When trigonal Cd3Mg3S2Se4 (space group P3m1) is calculated with CAM-B3LYP, the calculated min. direct gap is 4.880 eV.
When alpha-AgGaO2 (space group R-3m) is calculated with r²SCAN, the CBM effective mass is 0.35 m₀.
We ran optPBE-vdW on Zr3Co2Ga3 (space group P-62m) and found that its electronic DOS in a window of about ±0.2 eV centered on the Fermi energy is 0.579 states/eV per atom.
When Li2HCl (space group R-3m) is calculated with PET-OMat-S (machine-learned potential), the V/N is 13.2 Å³ per atom.
We ran SOGGA on tetragonal Y2CoNi4Si3 (space group P-4m2) (+2% [100] uniaxial strain, lateral dimensions fixed) and found that its magnetic moment is 0.22 μ_B/atom.
When orthorhombic CoCu5Pd3 (space group Imm2) (at p = 10 GPa) is calculated with CHGNet 0.3.0 (machine-learned potential), the V/N is 12.3 Å³ per atom.
We ran PBEsol on orthorhombic Ir4CuAl3 (space group Pmmm) and found that its Θ_D (elastic) is 400.3 K.
When monoclinic GaAsAl4N2P4 (space group Cm) is calculated with HSE06, the ⟨d⟩ from the As site to its 4 NNs is 2.422 Å.